Computed values

With DD-r²SCANH, we obtain for SrTeWO6 (P3) (constrained to the BaTeWO6 lattice) a theoretical smallest direct gap of 5.201 eV.
Calculations on lithium aluminium oxide (P63/mmc) with LDA (VWN) yield a theoretical smallest direct gap of 3.954 eV.